Crystal	Space group	Case	Method	Remark	Result
hafnium oxide (HfO2)	Pca2_1	tantalum atom occupying a hafnium lattice site, charge -1, spin 1, about C1 symmetry, nucleus: O with 3 Hf at 2.03 to 2.14 Å, 3.54 Å from the atom with the most spin	DD-PBE0 on HSE06 geometries	the electron may be partly the host's own	isotropic ¹⁷O hyperfine constant A_iso -5.13 MHz; anisotropic ¹⁷O hyperfine coupling constant b (A∥ = a + 2b) -0.98 MHz; ¹⁷O quadrupole coupling constant 1.65 MHz; ∫(ρ↑ − ρ↓) dV over the atom's Voronoi cell 0.024 electrons
amorphous In-Ga oxide (In:Ga = 1:2)	-	O atom (bonded to 2 In and 2 Ga at 1.85 to 2.46 Å), defect-free, quenched sample 7	HSE06 on r2SCAN geometries	such values missed their lab check; a learned potential made the glass	¹⁷O quadrupole coupling C_Q (eQV_zz/h) -3.48 MHz
AbC CaB-stacked ZrSSe on HfSe2, with ZrSSe ordered S-Zr-Se from the bottom	-	registry given bottom first, anions in caps, strained to a shared lattice constant a	r2SCAN+rVV10	not checked against measurements	E_rel (reference: AbC AbC stacking) 78.15 meV per unit cell; interlayer spacing d (between the facing atomic planes) 3.648 Å; dipole potential step (upper vacuum relative to lower vacuum) -101.1 mV
titanium aluminum nitride (TiAlN2)	I4_1/amd	rhenium atom occupying an aluminum lattice site, atomically ordered alloy	RPBE on r2SCAN geometries	not checked against measurements	solution energy of Re relative to bulk Re and bulk Al 2.49 eV
wurtzite AlN with Mg on 6.25% of the cation sites and W on 2.08% of the cation sites	-	stress-free, one quasi-random Al44Mg3WN48 cell, uniform polarization reversal through the layered hexagonal structure	r2SCAN	the same calculation in r2SCAN+rVV10 missed its lab check; real films switch at far lower fields	intrinsic coercive field from the maximum slope of the switching path, forward 26.2 MV/cm; intrinsic coercive field from the maximum slope of the switching path, backward 27.6 MV/cm
Si–Si oxidation reaction between the HO2⁻ anion and the SiF3–SiH2F molecular cluster model of silicon in water	-	3 additional explicit water molecules, 1 M etchant, stepwise oxidation	ωB97M-V/SMD//B3LYP-D4	this method missed its lab check; the change with temperature is unreliable	activation free energy at 80 °C (largest rise from the reactants or any earlier minimum) 48.1 kJ mol⁻¹; log10 k (Eyring, per bond, k in s⁻¹, 80 °C, 1 M etchant) 5.8
(101)-oriented alpha-cristobalite SiO2 with 4.9 Q3 Si-OH surface sites per nm²	-	band of the Hf-N stretch of N bonded to two C and Hf (mixed with the rock of CH3 bonded to N; symmetric N-C stretch of CH3 bonded to N; one mode per cell) at the reacting site after the step O-Hf(C5H5)(NMe2)2* → O-HfH(C5H5)(NMe2)* + MeN=CH2 (earlier: HfCp(NMe2)3 binds at O-H and loses NMe2 as HNMe2), 1.6 nm² supercell	PBEsol	such values missed their lab check in r2SCAN+rVV10; the product may have lower forms	ω_harm 527 1/cm
gaseous Ru(CO)3(OH2)	-	name: aquatricarbonylruthenium	G0W0@ωB97X-D3(BJ)//ωB97X-D3(BJ)	not checked against measurements	IE of occupied level 13, numbered from the top with degenerate levels merged 34.1 eV
amorphous In-Ga-Zn oxide (In:Ga:Zn = 10:1:1)	-	In atom (bonded to 6 O at 2.11 to 2.25 Å) (the higher in coupling of 2 such), defect-free, quenched sample 5	HSE06 on r2SCAN geometries	such values missed their lab check, which had only other elements; a learned potential made the glass	C_Q(¹¹⁵In) 161 MHz
F-43m CdTe host with aluminum incorporated at 3.12% of the cadmium lattice positions (4.5×10²⁰ cm⁻³)	-	ordered doping with neutral centers, lattice parameters constrained to undoped r2SCAN+rVV10 values, excluding spin-orbit coupling	r2SCAN	the same calculation in HSE06 missed its lab check	calculated carrier-induced bandgap shift at matched electron density (undoped host, uniform neutralising background) -0.011 eV
silicon-rich hydrogenated amorphous silicon nitride (SiN:H) with 13% H (modelled as Si52N56H16)	-	one H2 molecule, at one cell's lowest site, centred 2.09 Å from the nearest atom of the undisturbed glass, closest contact H to H 2.10 Å	rev-vdW-DF2 on r2SCAN+rVV10 geometries	not checked against measurements; the glass is a bond-switching model	E(host + dissolved gas) − E(host) − E(free gas) 0.03 eV
elementary step CH3NCH* → CH3N* + CH* on the Al-terminated D0₂₃-ZrAl3(110) slab	-	-	rev-vdW-DF2	-	carbon-nitrogen distance in the activated complex (bond being broken) 2.07 Å; TS imaginary mode frequency with a frozen slab (absolute value) 392 1/cm; net Bader charge of the adsorbate at the transition state -2.42 e; ΔZPE‡ (forward) -0.11 eV
HfAl2O5 in the amorphous state	-	one Ne atom, at one cell's bottleneck, in a ring of 2 Al, 2 Hf and 4 O atoms, centred 1.65 Å from the nearest atom of the undisturbed glass, closest contact Ne to Al 2.11 Å	PBE0-D3(BJ) on r2SCAN+rVV10 geometries	not checked against measurements; a learned potential made the glass; bonds of the glass change	percolation barrier for permeation through the glass, measured from the free gas 3.07 eV; migration energy E_m (deepest site to the peak of the lowest-barrier path across the glass) 2.42 eV
phosphorus-doped γ-InSe, R3m, with P substituting for 3.12% of the Se atoms (5.3×10²⁰ /cm³)	-	bulk layered crystal, periodic array of neutral dopants, site beside 3 In (in its layer's lower half, along z), at the undoped r2SCAN+rVV10 lattice, site symmetry 3m	r2SCAN on r2SCAN+rVV10 geometries	not checked against measurements; another form is close in energy, and other methods may prefer it	change in the hole Fermi energy due to spin-orbit coupling (measured down from the valence band edge, rigid-band undoped host, same hole count) 0.013 eV
a shorted capacitor of polar (Pca21) ZrO2 (001) between N-ended TiN(111) electrodes	-	8 cation planes thick, rock-salt TiN strained to fit the film, abrupt single-domain model, polarization counted from cubic fluorite	r2SCAN+rVV10	not checked against measurements	minimum principal strain of the electrode matched to the film (tensile positive) 1.7 %; algebraically larger principal strain of the electrode made commensurate with the film (compression negative) 1.9 %
monoclinic O2Zr	P2_1/c	oxygen self-interstitial neighboring a chlorine atom occupying an oxygen lattice site, charge -2, spin 1/2, on the O site with 3 Zr at a mean 2.09 Å, about C1 symmetry, nucleus: O with 3 Zr at 2.10 to 2.19 Å and 1 O at 2.37 Å, part of the defect, 3.4 Å from the atom with the most spin	r2SCAN on HSE06 geometries	in a test radical the isotropic part was over 25% off the all-electron value	isotropic ¹⁷O hyperfine constant A_iso -3.45 MHz; anisotropic ¹⁷O hyperfine coupling constant b (A∥ = a + 2b) -0.89 MHz
Si	-	fluorine at an interstitial site neighboring sulfur on a lattice site, charge 0, spin 1/2, about Cs symmetry, nucleus: F with 1 Si at 1.62 Å, part of the defect, 3.24 Å from the atom with the most spin	r2SCAN on HSE06 geometries	probably depends on the cell's size; sensitive to the k-mesh; rough, as it's sensitive to the k-mesh; in a test radical the isotropic part was over 25% off the all-electron value	¹⁹F isotropic hfc constant 38.3 MHz; anisotropic ¹⁹F hyperfine constant b (A∥ = a + 2b) 2.41 MHz
third transition state in the aqueous cleavage of the Hf-O bond of Hf(OH)3-OSi(OH)3 (a cluster model of a silicate of Hf) by HF	-	3 further explicit waters, etchant at 1 mol/L, a path on which the metal first binds the new group; at this point: Hf-O breaks	B3LYP-D4/C-PCM	-	d(Hf–O) for the bond to the leaving group 2.790 Å; abs(ν_imag) 70 1/cm
exchange reaction ZrH2Cl2(g) + BH3(g) → ZrH3Cl(g) + BH2Cl(g)	-	-	collision-limit rate theory on r2SCAN-D4//ωB97X-D3(BJ)	not checked against measurements; no saddle was found, and the real rate may be far lower; the pair may be trapped as a complex	upper limit to log₁₀ k at 100 °C (high-pressure limit, k in cm³ molecule⁻¹ s⁻¹) -26.1; upper limit to log₁₀ k at 200 °C (high-pressure limit, k in cm³ molecule⁻¹ s⁻¹) -22.4; upper limit to log₁₀ k at 300 °C (high-pressure limit, k in cm³ molecule⁻¹ s⁻¹) -20.0; upper limit to log₁₀ k at 400 °C (high-pressure limit, k in cm³ molecule⁻¹ s⁻¹) -18.3
θ-Al2O3	-	bromine interstitial migration, path: the lowest for long-range travel along one line, charge +1	r2SCAN	not checked against measurements	migration barrier E_m 0.28 eV; migration volume (positive if pressure raises the barrier) 1.8 Å^3; strain derivative of the migration barrier for biaxial strain in the (001) plane (tensile positive) -171 meV/%; strain derivative of the migration barrier for uniaxial stress along [100] (tensile strain positive) -49 meV/%
CH3CH(CH3)CH3* on Al-terminated NiAl(100)	-	-	rev-vdW-DF2	-	adsorbate C–C bond length 1.52 Å
aqueous conversion of [Bi(C2H3N3)2(H2O)6]³⁺ (square antiprismatic, singlet, ligand bound by 2 ring N, protonated at ring N ×2) to [Bi(C2H3N3)2(H2O)7]³⁺ (capped square antiprismatic, singlet, ligand bound by 2 ring N, protonated at ring N ×2)	-	balanced by liquid water; ligand, in any protonation state: 1,2,4-triazole	ωB97M-V/SMD//B3LYP-D4 with no outer waters	not checked against measurements	standard Gibbs energy change at 25 °C 6.3 kJ mol⁻¹
clean Ge(001) 2×1	-	reaction SiH2Br2(g) → SiH2Br* + Br* (dissociative adsorption; the two halves go to facing atoms of two dimer rows) at whichever two nearby dimer atoms give the lowest path (bare Ge and bare Ge), surface cell area 2.56 nm²	r2SCAN+rVV10	-	product-state bond length of the newly formed Si–Ge bond 2.39 Å; product-state bond length of the newly formed Br–Ge bond 2.38 Å
cyclic fragment cyclo[CH2CH2CH2CH2CH2CH2CH2CH2] adsorbed at the Al/Cu-terminated (001) facet of η2-CuAl, with b < c < a	-	-	optB88-vdW//rev-vdW-DF2	the same calculation in rev-vdW-DF2 missed its lab check on binding energies	harmonic ΔG_ads at 200 °C, 10 Pa 0.49 eV; harmonic ΔG_ads at 300 °C, 10 Pa 0.74 eV; harmonic ΔG_ads at 400 °C, 10 Pa 0.98 eV